DFT results

At the r2SCAN on r2SCAN+rVV10 geometries level, a free-standing (001) film of 6 cation layers cut from polar orthorhombic (Pca21) ZrO2 (polar axis c, 1×2 cell, with 2 × (OH⁻ added on the positive face and H⁺ added on the negative face), doped with 1 La for Zr and 1 F for O per 53 Å² cell, dopants in the outermost cation layer at the polarization's positive face) (remark: not checked against measurements; sensitive to the arrangement of H) shows a change in E<sub>vac</sub>(positive polar face) − E<sub>vac</sub>(negative polar face) due to doping of 0.14 eV.
According to RPBE//rev-vdW-DF2, Ti(N(CH<sub>3</sub>)<sub>2</sub>)3 on Si/Ti-terminated Ti<sub>5</sub>Si<sub>3</sub>(0001) (remark: the same calculation in rev-vdW-DF2 missed its lab check; the program warned about an electronic state) has a formation energy taking Ti(s), CH<sub>4</sub>(g), NH<sub>3</sub>(g) and H<sub>2</sub>(g) as the reference states of 4.61 eV.
At the LAK on r2SCAN geometries level, silicon-doped AlP (F-43m) with a dopant concentration of 7.6×10²⁰ atoms/cm³ (3.12% of the aluminum replaced) (periodic array of neutral dopants, at the undoped r2SCAN lattice, no spin-orbit coupling) (remark: not checked against measurements) shows a number of free electrons per dopant atom of 1.
According to LAK on r2SCAN geometries, an O atom (bonded to 3 In and 1 Zn; 3.67 Å from the defect) at an O vacancy (charge +2; the missing O was bonded to 3 In and 1 Ga; nearest metals In at 2.4 Å, In at 2.5 Å, Ga at 2.6 Å, In at 2.8 Å and Zn at 3.4 Å) in amorphous In-Ga-Zn-O (In:Ga:Zn = 5:1:6) (remark: such values missed their lab check; a learned potential made the glass) has a ¹⁷O quadrupole coupling C_Q (eQV_zz/h) of -2.14 MHz.